Al1 Au1 C2 Hf4 (space group P6̄m2)
functional: r²SCAN
Fermi-level density of states: 0.59 per eV per atom

Mg2 Pd1 Sc2 (space group I4/mmm)
functional: r²SCAN
size of the Mg NMR quadrupolar coupling C_Q: 0.273 MHz
highest NQR transition frequency for Mg: 0.082 MHz
V_zz at the Pd nucleus: 0.01 ×10²¹ V/m²

Pa2 Pu1 S6 (space group C2/m)
functional: r2SCAN+rVV10
6d orbital population per Pa atom (occupied states): 2.5
5f orbital population per Pa atom (occupied states): 1.7
centroid of the occupied Pa 5f PDOS (E_F = 0): -2.06 eV
6d orbital population per Pu atom (occupied states): 1.9
5f orbital population per Pu atom (occupied states): 5.3
centroid of the occupied Pu 5f PDOS (E_F = 0): -1.09 eV

Ag2 In1 Mn1 Se4 (space group I4̄)
functional: r2SCAN+rVV10
remark: metallic, and in good metals electrons carry most of the heat
ratio of bulk modulus to shear modulus: 6.92
compressional wave velocity: 3.43 km s⁻¹
transverse sound velocity: 1.19 km s⁻¹
mean sound speed: 1.36 km s⁻¹
Debye temperature θ_D: 136 K
glass limit of κ_lat: 0.37 W m⁻¹ K⁻¹